First-principles data

Task: estimate the r2SCAN result for Bi2TiZr3 (space group #71).
Answer: mean Bader charge (Zr) 0.95 e, mean Bader charge (Ti) 0.62 e and mean Bader charge (Bi) -1.74 e

Task: estimate the r2SCAN+rVV10 result for niobium oxytriiodide (NbOI3) (space group #5).
Answer: bulk over shear modulus 1.57, longitudinal sound speed 2.49 km/s, transverse sound speed 1.46 km/s, mean sound speed 1.62 km/s, Debye temperature 153 K and minimum lattice thermal conductivity 0.30 W/(m K)

Q: What does r2SCAN give for BiHg3Li4 (space group #139)?
A: The energy of formation is -0.4 eV per atom.

Task: estimate the r2SCAN+rVV10 result for TaZrTe4 (space group #12).
Answer: bulk modulus 31 GPa

Task: estimate the r2SCAN result for Bi4Pd5Mg4 (space group #160).
Answer: energy of formation -0.5 eV per atom

Q: What does r2SCAN give for YZr2 (space group Cmcm)?
A: The absorption of a small sphere in water (400 to 700 nm) is 13 μm²/μm³ and the absorption of a small sphere in water (700 to 1350 nm) is 4.3 μm²/μm³.

Q: What does r2SCAN give for Ir2CeSi (space group #141)?
A: The sizes of spin moments (with spin-orbit coupling, Ce) is 0.66 μB.

Q: What does r2SCAN give for RbBrO3 (space group R3m)?
A: The volume is 18 Å³ per atom.

Q: What does r2SCAN give for EuNi4B (space group P6/mmm)?
A: The states at the Fermi level is 0.97 per eV per atom.

Task: estimate the r2SCAN result for In3BaGe2 (space group #12).
Answer: field gradient Vzz (Ba) 3.55 ×10²¹ V/m², field gradient's asymmetry (Ba) 0.86, quadrupole coupling size (Ba) 20.3 MHz and highest NQR line (Ba) 11.3 MHz

Task: estimate the r2SCAN+U result for MnOF (space group #92).
Answer: hole mass (in the ab plane) 8.8 m_e and hole mass (along c) 3.2 m_e

Q: What does r2SCAN give for cubic yttrium hydride oxide (space group #216)?
A: The energy above hull is 0.0 meV/atom, the cohesive energy is 5.60 eV/atom and the density is 4.79 g/cm³.